Simulation summary

ordered IrGe0.25Si0.75 in R3 by LDA -> V/N 13 Å³ per atom
ordered Si1.5Sn0.5C in P3m1 by r2SCAN+rVV10 (remark: doubtful: the k-mesh, or the interpolation on it, may be too coarse) -> density of states within about 0.2 eV of the Fermi energy 0.305 states/eV per atom
ordered PbI0.25Br1.75 in Cm by PET-OMAD-S (machine-learned potential) -> enthalpy of formation -1.0 eV/atom
Y3C2Br in P-3m1, +0.75% biaxial strain in the (0001) plane by GGA-PBEsol -> ΔE vs. the undeformed cell 1.140 meV atom⁻¹, avg. in-plane stress (+ = tension) 1.652 GPa
Co3Al4 in C2/m by GGA-PBE -> density of states within about 0.2 eV of the Fermi energy 0.930 states/eV per atom
Ge2Ga2Te5 in P-3m1 by LDA (remark: doubtful: it includes the strain energy of another functional's geometry) -> enthalpy of formation -0.1 eV/atom
Pt2GaAl2 in P3m1 by MACE-MPA-0 (machine-learned potential) -> V/N 16 Å³ per atom
CaMoSe2Cl in I-4m2, on the lattice of CaMoS2Cl by LDA -> mean nearest-neighbour distance 2.443 Å, mean bond length between the Se site and its 2 nearest neighbours 2.309 Å
Y3In2GaN6 in P4mm by BLYP (remark: doubtful) -> harmonic mean of the directional hole effective masses 0.947 mₑ
Mo in Im-3m by r²SCAN -> density of states within about 0.2 eV of the Fermi energy 0.574 states/eV per atom, average Fermi velocity 8.134 10⁵ m/s
V2Ir3Cu3 in P-4m2, at 5 GPa by GGA-PBEsol -> a 3.662 Å, length of lattice vector c 7.504 Å, density 14.34 g/cm^3, mean nearest-neighbour distance 2.574 Å, minimum first-shell coordination distance d_min of V 2.558 Å, longest V–X distance (X = first-shell neighbor) 2.686 Å
KYAu10 in P6/mmm by GGA-PBEsol -> density 14.40 g/cm^3, mean nearest-neighbour distance 2.843 Å, a 5.528 Å, length of lattice vector c 9.140 Å, mean first-shell distance at the Au site 2.779 Å